- calcium zinc phosphide CaZnP [C2/m], (001) facet, 6.3-Å-thick slab: DFT-PBEsol electron affinity (EA) 2.14 eV
- magnesium cadmium mercury telluride MgCdHg<sub>3</sub>Te<sub>5</sub> [Imm2], (010) facet, 9.2-Å-thick slab: AM05 electron affinity (EA) 3.84 eV
- magnesium mercury zinc telluride MgHg<sub>2</sub>ZnTe<sub>4</sub> [R3m], (11-20) facet, 4.5-Å-thick slab: DFT-HSE06 electron affinity (EA) 3.20 eV
- SnGe [P63mc], (10-10) surface, 3.7 Å film, hydrogen-capped: DFT-r2SCAN electron affinity (EA) 3.40 eV
- stishovite (silicon(IV) oxide) [P4<sub>2</sub>/mnm], (100) facet, 4.2-Å-thick slab: DFT-r2SCAN electron affinity (EA) 3.78 eV [experimental value: SiO2 (amorphous): electron affinity 0.9 eV (300 K, approximate)]
- Cd4HgS3Te2 [Cm], (010) surface, 8.6 Å film: DFT-r2SCAN electron affinity (EA) 4.05 eV
- yttrium gallium nitride YGaN<sub>2</sub> [P3m1], (11-20) facet, 7.0-Å-thick slab: rVV10 electron affinity (EA) 2.62 eV
- monoclinic yttrium sesquioxide, (001) facet, 22.5-Å-thick slab: DFT-PBEsol electron affinity (EA) 1.50 eV [experimental value: Y2O3 (Ia-3): electron affinity 1.84 eV]
- SnInSbTe<sub>4</sub> [R3m], ultrathin sheet, 2 monolayers: mBEEF (remark: doubtful) electron affinity (EA) 5.37 eV
- magnesium lanthanum oxide MgLa<sub>2</sub>O<sub>4</sub> [Cmce], (110) facet, 7.5-Å-thick slab: v2-sregTM electron affinity (EA) 1.48 eV
- iron(II) diphosphate (Fe<sub>2</sub>P<sub>2</sub>O<sub>7</sub>) [C2/m], (010) facet, 4.0-Å-thick slab: DFT-PBEsol electron affinity (EA) 4.19 eV
- CdSeO4 [Pmn21], (100) surface, 13.1 Å film: DFT-PBEsol electron affinity (EA) 5.90 eV
- Ge4SSe3, Te substituting for Se (site 1 of 2) in a sheet, 16.7% Te: HSEsol electron affinity (EA) 3.22 eV
- strontium carbonate (SrCO<sub>3</sub>) [Ama2], (110) facet, 8.0-Å-thick slab: DFT-PBEsol electron affinity (EA) 1.52 eV
- Cd<sub>4</sub>SnS<sub>3</sub>Te<sub>2</sub> [R3m], (11-20) facet, 4.1-Å-thick slab: BEEF-vdW electron affinity (EA) 3.66 eV
- francium iridium fluoride Fr<sub>3</sub>IrF<sub>6</sub> [Fm-3m], (110) facet, 13.6-Å-thick slab: DFT-PBEsol (remark: doubtful: the cells may differ in a second way, such as a distortion that only some of them made, so their differences needn't come from the stated change) electron affinity (EA) 1.74 eV
- RbScS2 [R-3m], (11-20) surface, 7.6 Å film: WC electron affinity (EA) 2.12 eV
- Sc3NO3 [P21/m], (010) surface, 6.3 Å film: DFT-r2SCAN electron affinity (EA) 2.14 eV
- Al<sub>3</sub>As<sub>2</sub>Sb [P6<sub>3</sub>mc], (10-10) facet, 7.1-Å-thick slab: DFT-HSE06 electron affinity (EA) 3.67 eV
- Na<sub>2</sub>LiPSe<sub>4</sub> [I-4], (100) facet, 10.7-Å-thick slab: DFT-HSE06 electron affinity (EA) 3.52 eV
- scheelite strontium tungsten oxide, (101) facet, 14.8-Å-thick slab: DFT-HSE06 electron affinity (EA) 0.84 eV
- palladium(II) selenite (PdSeO<sub>3</sub>) [C2/m], ultrathin sheet, 2 monolayers: r2SCAN+rVV10 electron affinity (EA) 4.38 eV
- lanthanum platinum iodide LaPtI, ultrathin sheet: MGGAC electron affinity (EA) 4.11 eV
- HgZn<sub>4</sub>S<sub>4</sub>Se [Imm2], (100) facet, 7.8-Å-thick slab: DFT-r2SCAN electron affinity (EA) 4.05 eV
- K<sub>2</sub>CdGeSe<sub>4</sub> [I-42m], (001) facet, 10.2-Å-thick slab: DFT-PBEsol electron affinity (EA) 5.21 eV
- Cu<sub>2</sub>AlBS<sub>4</sub> [I-4], (100) facet, 7.6-Å-thick slab: DFT (LDA) electron affinity (EA) 4.53 eV
- magnesium scandium manganese sulfide Mg<sub>2</sub>Sc<sub>2</sub>MnS<sub>6</sub>, slab model of the (110) surface, thickness ≈ 10 Å, indices referred to the ordered cell, Se substituted for the outermost S: HISS electron affinity (EA) 3.59 eV
- francium gold selenide FrAuSe [Cmcm], (100) facet, 10.9-Å-thick slab: DFT-r2SCAN electron affinity (EA) 2.18 eV
- In<sub>5</sub>P<sub>2</sub>As<sub>2</sub>Sb [Cm], (010) facet, 8.6-Å-thick slab: mBEEF electron affinity (EA) 4.05 eV
- Ga3BNAs3 [Cm], (010) surface, 5.5 Å film: DFT-PBEsol electron affinity (EA) 4.91 eV
- Hf<sub>3</sub>TiS<sub>4</sub>Se<sub>4</sub> [Pm], ultrathin sheet, 1 layer thick: rVV10 electron affinity (EA) 5.47 eV
- Pb<sub>5</sub>S<sub>2</sub>I<sub>6</sub> [C2/m], ultrathin sheet, 3 monolayers: DFT-HSE06 electron affinity (EA) 3.80 eV